DFT results

1. AuAsTe (#8): HSE03+SOC density of electronic states g(E) within roughly 0.2 eV on either side of the Fermi level 0.262 states/eV per atom, average Fermi velocity 7.222 10⁵ m/s
2. Ba5Bi2P (#2): HSE06 density of electronic states g(E) within roughly 0.4 eV on either side of the Fermi level 0.503 states/eV per atom
3. InGa5N5As (#8): r2SCAN density of electronic states g(E) within roughly 0.4 eV on either side of the Fermi level 0.044 states/eV per atom
4. Y6CSe3S2 (C2/m), (010) surface, 11.6 Å film: LDA density of electronic states g(E) within roughly 0.2 eV on either side of the Fermi level 0.579 states/eV per atom